Within PET-MAD-S 1.6 (machine-learned potential), In8SeS4Te3 in Cmm2 (+1.5% uniaxial strain along [001]) is found to have a volume per atom of 29.2 Å3/atom.
YGaO3 in R-3c was studied in SevenNet-0 (machine-learned potential) (remark: without LO-TO splitting), where its ω_max(Γ) equals 660 1/cm.
Within PBE, TiCoSi in P-62m (-0.5% biaxial strain in the (0001) plane) is found to have an ε_⊥ (normal to the (0001) plane) of 0.467 %.
Within PET-OMat-S+D3(BJ) (machine-learned potential), Ag3SbSe3 in R3c is found to have a ΔE_f of -0.10 eV per atom.